Simulation summary

vacancy-ordered double perovskite Cs₂TeI₆ was studied in N12, where its lowest optical phonon at the zone centre (negative if imaginary) equals 14.87 cm⁻¹, its mean electronic relative permittivity equals 4.801, its long-wavelength refractive index (mean over directions) equals 2.191 and its birefringence (extraordinary less ordinary index) equals 0.000. Within PBEsol, FeCo₃Cd₄ (P4/mmm) is found to have a density of 9.586 g/cm³, a mean distance to the nearest neighbour of 2.727 Å, a lattice constant a of 2.783 Å, a lattice constant c of 15.25 Å and a mean distance from the Cd site to its 8 nearest neighbours of 2.736 Å. Hf₂Zr₅C₃N₄ (R3m) (12 GPa) was studied in r2SCAN, where its change in volume equals -4.238 %. Within r2SCAN+rVV10, XeF₂ (I4/mmm) (+1.5% [001] uniaxial strain, lateral dimensions fixed) is found to have a hole mass (harmonic mean over directions) of 1.931 m_e. Sb₄S₂SeTe₃ (Imm2) was studied in MACE-MPA-0 (machine-learned potential), where its volume equals 28.9 Å³/atom. Ag₁₂Al₅In (P6̄2m) was studied in HSE06, where its formation energy equals -0.06 eV/atom. Mn5AlSi4 (P4/mmm) was studied in PET-OMat-S (machine-learned potential) (remark: doubtful: it relaxed to a cell whose proportions differ from the given one's by over 8%), where its volume equals 11.5 Å³/atom. Within MS0, Hf₃FeCo₂ (P4/mmm) is found to have a density of states within about 0.2 eV of the Fermi level of 0.361 states/eV per atom, a spin polarisation near the Fermi level of 44.01 % and a largest spin moment on one atom of 1.375 μB.